1. amorphous InGaZnO4 with a low mass density of 5.24 g cm⁻³, Zn atom (bonded to 4 O at 1.88 to 2.13 Å), melt-quench model no. 3, without defects: r²SCAN with semicore states (remark: such values missed their lab check; a learned potential made the glass) C_Q (e²qQ/h) of ⁶⁷Zn -25.4 MHz